Calculated properties

## bare amorphous HfO2 substrate, MoF6 adsorbed, simulation cell cross-section 1.19 nm²
r²SCAN+rVV10 results
remark: a lower, reacted state exists; includes a rearrangement of the surface; one patch of a glass that a learned potential made
molecular ΔE_ads (negative for binding): -3.09 eV

## dried a-SiO2 with strained, exposed Si sites and 1.4 free OH/nm², reaction [C2H6N]* + Ru(EtCp)2 → EtCp* + [C2H6N]Ru(EtCp) (Ru(EtCp)2 = bis(ethylcyclopentadienyl)ruthenium) at a full inhibitor layer of (dimethylamino)trimethylsilane (bound by SiMe3(NMe2) → SiC3H9* + C2H6N*; 0.7 per nm²), 1.45 nm² supercell, gas pressure 10 Pa
transition-state theory on r²SCAN+rVV10 results
remark: not checked against measurements; a higher saddle may lie on the way; from a constrained structure, not a true saddle; one patch of a glass that a learned potential made; the slab has a lower form; with estimated vibrations
log10 of the net rate per site in s⁻¹ at 150 °C, for this reaction in the absence of competing ones: -44.4
log10 of the net rate per site in s⁻¹ at 250 °C, for this reaction in the absence of competing ones: -36.6
log10 of the net rate per site in s⁻¹ at 350 °C, for this reaction in the absence of competing ones: -31.2

## amorphous Ta2O5 with 4.7×10¹⁴ OH/cm², reaction [C4H10O3P]* + Ru(tmm)(CO)3 → [C4H10O3P]Ru(tmm)(CO)2* + CO (Ru(tmm)(CO)3 = tricarbonyl(trimethylenemethane)ruthenium) at a full inhibitor layer of butylphosphonic acid (bound by BuPO3H2 + OH* → PC4H10O3* + H2O; 4.7 per nm²), less one molecule per cell,, simulation cell cross-section 1.27 nm²
rev-vdW-DF2//r²SCAN+rVV10 results
remark: not checked against measurements; one patch of a glass that a learned potential made; the reference layer relaxed to a lower form; the slab has a lower form
reaction energy from the separated reactants to the adsorbed products: 1.48 eV

## bare W(110), reaction CoCp2 → C10H9Co* + H* (by C-H scission; CoCp2 = bis(cyclopentadienyl)cobalt), 1.13 nm² cell, gas at 10 Pa
transition-state theory on r²SCAN+rVV10 results
remark: this method missed its lab check on sticking probabilities
log10(k_rev/s⁻¹) at 250 °C: 2.5

## non-crystalline Si3N4 with 4.3 surface NH2 and 4.3 surface NH per square nanometer, reaction [C6H5O]* + Ru(tmm)(CO)3 → [C6H5O]Ru(tmm)(CO)2* + CO (Ru(tmm)(CO)3 = tricarbonyl(trimethylenemethane)ruthenium) at a full inhibitor layer of phenol (bound by phenol → C6H5O* + H*; 1.7 per nm²), simulation cell cross-section 1.16 nm²
optB88-vdW//r²SCAN+rVV10 results
remark: not checked against measurements; a product has no bond to the surface, and might desorb; its edge-sharing tetrahedra may be unusually reactive; one patch of a glass that a learned potential made; the slab has a lower form
reaction energy from the separated reactants to the adsorbed products: 0.68 eV
reaction energy from the separated reactants to the separated products: 0.95 eV

## Si0.5Ge0.5(100)-(2×1) with the dangling bond of each dimer atom saturated by one H, reaction Ge-H* + B2H6 → Ge-B2H5* + H2, 1.22 nm² supercell, gas pressure 10 Pa
transition-state theory on r²SCAN+rVV10 results
remark: this method missed its lab check on sticking probabilities; one random arrangement of the alloy; other bonds change too
log10 of the net rate per site in s⁻¹ at 150 °C, for this reaction in the absence of competing ones: -10.9
log10 of the net rate per site in s⁻¹ at 250 °C, for this reaction in the absence of competing ones: -8.4
log10 of the net rate per site in s⁻¹ at 350 °C, for this reaction in the absence of competing ones: -6.7
log10 of the net rate per site in s⁻¹ at 450 °C, for this reaction in the absence of competing ones: -5.4

## bare Cu(111) slab, reaction CoCp(CO)2 → C7H4CoO2* + H* (by C-H scission; CoCp(CO)2 = dicarbonyl(cyclopentadienyl)cobalt), 0.88 nm² supercell, gas pressure 10 Pa
transition-state theory on rev-vdW-DF2//r²SCAN+rVV10 results
remark: this method missed its lab check on sticking probabilities
log10(k_rev/s⁻¹) at 250 °C: 4.8
log10 of the fraction of impinging molecules that react at 250 °C: -7.5

## bare Ru(0001) slab, reaction Ru(tmm)(CO)3 → C7H5O3Ru* + H* (by C-H scission; Ru(tmm)(CO)3 = tricarbonyl(trimethylenemethane)ruthenium) at a full inhibitor layer of butyl(dimethylamino)dimethylsilane (bound by SiMe2(nBu)(NMe2) → SiC8H20N* + ½ H2; 1.9 per nm²), 1.57 nm² supercell, gas pressure 10 Pa
transition-state theory on r²SCAN+rVV10 results
remark: not checked against measurements; a higher saddle may lie on the way; from a constrained structure, not a true saddle; no path to this product was searched; the inhibitors move aside, over an unknown barrier; the rate leaves out the wait in a deeper state, so may be far too fast; the top may be a constrained point on the way into the layer; with estimated vibrations
log10 of the net rate per site in s⁻¹ at 150 °C, for this reaction in the absence of competing ones: -2.2
log10 of the net rate per site in s⁻¹ at 250 °C, for this reaction in the absence of competing ones: -2.1
log10 of the net rate per site in s⁻¹ at 350 °C, for this reaction in the absence of competing ones: -2.0

## bare TiN(100), reaction RuCpEt(CO)2 → Ru(C5H5)(CO)2* + Et* (RuCpEt(CO)2 = dicarbonyl(cyclopentadienyl)(ethyl)ruthenium), 1.16 nm² cell
r²SCAN+rVV10 results
remark: a structure isn't fully relaxed
dTS(Ru–C) of the bond cleaved in the reaction: 2.69 angstrom
lower bound on the imaginary frequency along the reaction coordinate at the transition state: 460 cm^-1
zero-point vibrational energy (ZPVE) correction to the transition-state energy vs separated reactants: -0.11 eV

## silicon (100)-(2×1) surface in which every dimer carries one NH2 group and one hydrogen atom (NH2 always on the same side of the row), reaction [C4H9S]* + Ru(tmm)(CO)3 → [C4H9S]Ru(tmm)(CO)2* + CO (Ru(tmm)(CO)3 = tricarbonyl(trimethylenemethane)ruthenium) at a full inhibitor layer of butanethiol (bound by BuSH + NH2* → C4H9S* + NH3; 3.4 per nm²), less one molecule per cell,, simulation cell cross-section 1.18 nm²
r²SCAN+rVV10 results
remark: an unconfirmed saddle
Ru–S distance of the forming or breaking bond in the activated complex: 3.09 angstrom
Ru–C distance of the forming or breaking bond in the activated complex: 2.62 angstrom

## amorphous Al2O3 with 7.2×10¹⁴ OH/cm², reaction ZnEt2 → ZnEt* + Et* (ZnEt2 = diethylzinc), 1.11 nm² supercell, gas pressure 10 Pa
transition-state theory on r²SCAN+rVV10 results
remark: this method missed its lab check on sticking probabilities; an approximate top, which may be no true saddle; one patch of a glass that a learned potential made; other bonds change too; the slab has a lower form; with estimated vibrations
log10 of the first-order rate constant for reaction of the adsorbed species, in s⁻¹, at 250 °C: 2.5

## distorted bare cubic TaN(100) surface, trimethoxy(propyl)silane adsorbed, 1.54 nm² supercell, gas pressure 10 Pa
transition-state theory on optB88-vdW//r²SCAN+rVV10 results
remark: not checked against measurements; a structure isn't fully relaxed; its electronic state is in doubt; the ideal slab's distortion is peculiar to this cell
base-10 logarithm of the equilibrium fractional coverage of the intact adsorbate at 250 °C, without reactions: 0.0